DFT results

| Crystal | Case | Functional | Remark | log10 of the probability of reaction per impinging gas molecule at 300 °C, provided the layer does not block it |
|---|---|---|---|---|
| the reaction H2O2* → OOH* + H* on Rh(111) precovered with 1.3 hfac per nm² | 1.57 nm² cell, hfac: hexafluoroacetylacetonate | harmonic transition-state theory on optB88-vdW//rev-vdW-DF2 | the same calculation in rev-vdW-DF2 missed its lab check on clean surfaces' barriers; any barrier to entering the layer is left out; only an estimate, as no saddle converged; may be too fast, as any rise to the separated fragments isn't counted; a reactant or product has no intact minimum | -2.1 |
| the reaction N2H4* → NH2NH* + H* on Ru(10-15) precovered with 1.2 chd per nm² | 1.69 nm² cell, chd: 1,3-cyclohexadiene | harmonic transition-state theory on r2SCAN+rVV10//rev-vdW-DF2 | the same calculation in rev-vdW-DF2 missed its lab check on clean surfaces' barriers; any barrier to entering the layer is left out | 0.0 |
| conversion of surface-bound Mo((CH3)3CN)2Cl2 into Mo(CH3C(CH2)(CH3)N)((CH3)3CN)Cl2* and an adsorbed H atom on a (110) molybdenum surface with 11.4 coadsorbed O atoms per nm² | slab cell with a surface area of 1.75 nm² | harmonic transition-state theory on optB88-vdW//rev-vdW-DF2 | the same calculation in rev-vdW-DF2 missed its lab check on clean surfaces' barriers; the layer has a lower arrangement that the search missed; the barrier may be too high, as the path starts above the reactants' lowest state; the layer rearranges into a higher form than its reference, and a lower one may exist; may be too fast, as any rise to the separated fragments isn't counted | -4.9 |
| CH3CH2OH* → CH3CH2O* + H* on Ir(111) precovered with 2.9 CH2CHCH2/nm² | slab cell with a surface area of 1.03 nm² | harmonic transition-state theory on optB88-vdW//rev-vdW-DF2 | the same calculation in rev-vdW-DF2 missed its lab check on clean surfaces' barriers; any barrier to entering the layer is left out | -3.9 |